Simulation summary

With transition-state theory on r2SCAN+rVV10, we obtain for the reaction C6H4N3* + H2O → benzotriazole + OH* at a full inhibitor layer of benzotriazole (bound by benzotriazole + NH2* → C6H4N3* + NH3; 3.4 per nm²) on a-Si3N4 surface bearing 4.3 NH2 groups and 4.3 NH groups per nm² (1.16 nm² cell, gas at 10 Pa) (remark: this method missed its lab check on layers' densities and losses; its edge-sharing tetrahedra may be unusually reactive; one patch of a glass that a learned potential made; the saddle covers only part of the step; the slab has a lower form; the top comes before the co-reactant splits) a Arrhenius activation energy of the reaction from the adsorbed state (250 °C) of 1.74 eV, a log10 of the prefactor of the reaction from the adsorbed state in s⁻¹ (250 °C) of 11.2, a log10 of the rate constant of the reaction from the adsorbed state in s⁻¹ (250 °C) of -5.6, a log10 of the reverse rate constant in s⁻¹ (250 °C) of -6.4 and a log10 of the reaction probability per collision (250 °C) of -16.2. With transition-state theory on optB88-vdW//r2SCAN+rVV10, we obtain for the reaction O-H* + SiMe3(OMe) → O-SiMe3* + MeOH (SiMe3(OMe) = methoxytrimethylsilane) on amorphous SiO2 with 4.1 OH per nm² (1.45 nm² cell, gas at 10 Pa) (remark: r2SCAN+rVV10 missed its lab check on sticking probabilities; one patch of a glass that a learned potential made; the slab has a lower form) a Arrhenius activation energy of the reaction from the adsorbed state (250 °C) of 1.53 eV, a log10 of the rate constant of the reaction from the adsorbed state in s⁻¹ (250 °C) of -3.3, a log10 of the reverse rate constant in s⁻¹ (250 °C) of -1.3 and a log10 of the reaction probability per collision (250 °C) of -10.4. With transition-state theory on r2SCAN+rVV10, we obtain for the reaction MoO2Cl2 → MoOCl2* + O* at a full inhibitor layer of butylamine (bound by BuNH2 → C4H10N* + ½ H2; 5.9 per nm²), less one molecule per cell, on bare (110) face of molybdenum (1.54 nm² cell, gas at 10 Pa) (remark: not checked against measurements; from a constrained structure, not a true saddle; the adsorbed precursor is ionized, so this holds only at about one per cell; the top may be a constrained point on the way into the layer; with estimated vibrations) a Arrhenius activation energy of the reaction from the adsorbed state (400 °C) of 0.21 eV, a log10 of the prefactor of the reaction from the adsorbed state in s⁻¹ (400 °C) of 12.2 and a log10 of the rate constant of the reaction from the adsorbed state in s⁻¹ (400 °C) of 10.6. Calculations on the reaction Zr(NMe2)4 → C8H23N4Zr* + H* (by C-H scission; Zr(NMe2)4 = tetrakis(dimethylamido)zirconium) at a full inhibitor layer of acetic acid (bound by AcOH → C2H3O2* + ½ H2; 6.7 per nm²), less one molecule per cell, on bare (111) face of copper (1.48 nm² cell, gas at 10 Pa) with transition-state theory on rev-vdW-DF2//r2SCAN+rVV10 (remark: not checked against measurements; an unconfirmed saddle; the inhibitors move aside, over an unknown barrier; with estimated vibrations) yield a Arrhenius activation energy of the reaction from the adsorbed state (250 °C) of 0.32 eV, a log10 of the rate constant of the reaction from the adsorbed state in s⁻¹ (250 °C) of 7.6, a log10 of the reverse rate constant in s⁻¹ (250 °C) of 6.6 and a log10 of the reaction probability per collision (250 °C) of -6.5.